DFT results

Compound	Symmetry	Method	Result
NaAgLu2Te4	R3m	DFT-HSE06	net spin moment 0.00 Bohr magnetons per atom
BeMnAlO4	Imma	r²SCAN+U	elastic shear modulus 119 GPa; Young's modulus of elasticity 297 GPa
BaSO4	P-1	DFT-r2SCAN	high-frequency dielectric constant ε∞ (r2SCAN) 2.80
NiFeO(SO4)	C2/c	r²SCAN+U	theoretical density 4.15 g/cm^3; formation energy with respect to competing phases 75 meV/atom
BaRu4As12 skutterudite	-	DFT-PBE	net spin moment 0.00 Bohr magnetons per atom
CsCuCo2O6	P-1	DFT-r2SCAN	net spin moment 0.00 Bohr magnetons per atom
BaAgTeF	P4/nmm	r²SCANh	formation energy from the elements -2.25 eV per atom
Hg2NiPdS4	C2/c	DFT-HSE06	theoretical band-gap energy 1.90 eV